First-principles data

With r2SCAN+rVV10, we obtain for cubic Li<sub>6</sub>NBr<sub>3</sub> (Fm-3m, no. 225) a net magnetic moment of 0.00 μB/atom.
Calculations on hexagonal LaAuPb (P6<sub>3</sub>mc, no. 186) (non-spin-polarized) with DFT-r2SCAN yield a density of 11.00 g/cm³, a cohesive energy of 4.23 eV/atom and a states at Fermi level of 0.06 per eV per atom.
With DFT-r2SCAN, we obtain for monoclinic Zr<sub>2</sub>Ni<sub>7</sub> (C2/m, no. 12) a net magnetic moment of 0.00 μB/atom.
With DFT-r2SCAN, we obtain for tetragonal TiMnAu (P4/nmm, no. 129) a formation energy of -0.34 eV/atom.
Calculations on rhombohedral Al<sub>2</sub>SiCN<sub>2</sub> (R3m, no. 160) with DFT-HSE06 yield a theoretical least direct gap of 4.33 eV.
With DFT-HSE06, we obtain for BaBiCuS3 (Cmcm) a theoretical band gap of 2.24 eV.
Calculations on cubic CoRh<sub>2</sub>Zn (Fm-3m, no. 225) with DFT-r2SCAN yield an energy above competing phases of 8 meV/atom and a states at Fermi level of 0.80 per eV per atom.
With r2SCAN+U, we obtain for RbTiCl4 (Cmcm) a density of 2.64 g/cm³ and an energy above competing phases of 50 meV/atom.
With DFT-r2SCAN, we obtain for hexagonal AuNbSe<sub>2</sub> (P6<sub>3</sub>/mmc, no. 194) a density of 8.68 g/cm³, a cohesive energy of 4.42 eV/atom and a states at Fermi level of 0.10 per eV per atom.
Calculations on trigonal HfNi<sub>3</sub>Al<sub>2</sub> (P-3m1, no. 164) with DFT-r2SCAN yield a net magnetic moment of 0.00 μB/atom.
With DFT-r2SCAN, we obtain for ScRuRhSb (F-43m) a net magnetic moment of 0.25 μB/atom.
Calculations on tetragonal NpOs<sub>2</sub>Si<sub>2</sub> (I4/mmm, no. 139) with DFT-r2SCAN yield a density of 13.23 g/cm³, an energy above competing phases of -107 meV/atom, a cohesive energy of 6.69 eV/atom and a states at Fermi level of 0.48 per eV per atom.
Calculations on orthorhombic LaFe<sub>2</sub>H<sub>7</sub> (Pmma, no. 51) with DFT-r2SCAN yield a theoretical band gap of 0.00 eV.
Calculations on Re2H (P-3m1) with DFT-PBE yield a bulk modulus of 352 GPa.
With DFT-r2SCAN, we obtain for triclinic Li<sub>2</sub>V<sub>3</sub>O<sub>7</sub> (P1, no. 1) a density of 3.76 g/cm³, an energy above competing phases of 78 meV/atom and a cohesive energy of 5.62 eV/atom.
Calculations on orthorhombic NiPt<sub>4</sub>Ga<sub>3</sub> (Pbam, no. 55) with DFT-PBE yield a net magnetic moment of 0.00 μB/atom.
Calculations on monoclinic TaPO<sub>2</sub>N<sub>2</sub> (C2/c, no. 15) with r2SCAN+rVV10 yield a theoretical band gap of 2.66 eV.
Calculations on triclinic KVWCl<sub>6</sub> (P1, no. 1) with DFT-HSE06 yield a net magnetic moment of 0.00 μB/atom.
With DFT-PBE, we obtain for tetragonal NaInF<sub>4</sub> (I4<sub>1</sub>/amd, no. 141) (compare: structure) a volume in PBE of 12.67 Å³ per atom and a formation energy in PBE of -2.565 eV per atom.
With r2SCAN+U, we obtain for monoclinic ordered Na<sub>0.4</sub>Li<sub>0.6</sub>FeO<sub>2</sub> (Pm, no. 6) a density of 4.28 g/cm³ and an energy above competing phases of 39 meV/atom.
Calculations on stannite CuZn<sub>2</sub>InS<sub>4</sub> (I-42m, no. 121) with r2SCAN+rVV10 yield a theoretical band gap of 1.21 eV.
With r2SCAN+U, we obtain for orthorhombic CaUF<sub>6</sub> (Amm2, no. 38) (remark: the magnetic order is undecided) a largest atomic moment of 1.65 μB, a magnetisation of 0.23 T and a lead of parallel spins over the best other order of 0.0 meV per magnetic atom.
Calculations on tetragonal TiNbGe (P4/nmm, no. 129) with DFT-r2SCAN yield a formation energy of -0.56 eV/atom.
Calculations on trigonal BaNi<sub>2</sub>CoO<sub>6</sub> (P312, no. 149) with DFT-r2SCAN yield a density of 5.31 g/cm³, an energy above competing phases of 10 meV/atom and a cohesive energy of 4.89 eV/atom.
Calculations on Sr2HfNbO6 (#14) with DFT-r2SCAN yield a lead of parallel spins over the best other order of -8 meV per magnetic atom.
With DFT-PBE, we obtain for tetragonal MnB (I4<sub>1</sub>/amd, no. 141) a bulk modulus of 247 GPa.
Calculations on cubic NaInCr<sub>4</sub>Te<sub>8</sub> (F-43m, no. 216) with DFT-r2SCAN yield a volume of 29.2 Å³/atom.
With DFT-r2SCAN, we obtain for rhombohedral CrVF<sub>6</sub> (R-3, no. 148) a net magnetic moment of 0.62 μB/atom.
Calculations on Ba2MgWO6 (P-3m1) with r2SCAN+U yield a density of 6.41 g/cm³.
Calculations on rhombohedral Sr<sub>2</sub>GaSbO<sub>6</sub> (R-3, no. 148) with DFT-r2SCAN yield a density of 6.30 g/cm³, an energy above competing phases of -13 meV/atom and a cohesive energy of 5.07 eV/atom. In the lab, Sr2GaSbO6 (tetragonal, I4/m) shows a density of 6.22 g/cm³.
Calculations on monoclinic Ba<sub>2</sub>HgWO<sub>6</sub> (C2, no. 5) with HSEsol yield a theoretical least direct gap of 4.81 eV, a density of 6.40 g/cm³ and an energy above competing phases of 70 meV/atom.
Calculations on Li2MgCdP2 (P-4m2) with the RPA on the volume (on PBEsol's orbitals) yield a volume by the RPA of 18.20 Å³ per atom.